Calculated properties

crystal & space group & method & energy of formation [eV/atom] \\
\hline
YWB4 & No. 55 & DFT (r2SCAN) & -0.6 \\
La6Sn2TeSe3 & C2/m & r²SCAN+rVV10 & -1.8 \\
NaNdGa4S8 & No. 70 & DFT (r2SCAN) & -1.2 \\
LaTaO4 & P21/c & DFT (r2SCAN) & -3.4 \\
LaAu2Al2 & No. 139 & DFT (r2SCAN) & -0.8 \\
Na2PtBr4 & No. 139 & r²SCAN+rVV10 & -1.1 \\
Pd8P & No. 139 & DFT (r2SCAN) & -0.1 \\
Ir2In3 & No. 164 & DFT (r2SCAN) & -0.2 \\
Nb2CoRh & P4/mmm & DFT (r2SCAN) & -0.2 \\
FeRhIr & P3m1 & DFT (r2SCAN) & -0.1 \\
Pd2Pt5In & No. 55 & DFT (r2SCAN) & -0.2 \\
LiCaSn & No. 187 & DFT (r2SCAN) & -0.6 \\
β-silicon tetrabromide & - & r²SCAN+rVV10 & -0.9 \\
TiRh5Zn2 & I4/mmm & DFT (r2SCAN) & -0.5 \\
EuYGe2O7 & No. 5 & DFT (r2SCAN) & -2.7 \\
Ca7H12Br2 & No. 174 & DFT (r2SCAN) & -0.9 \\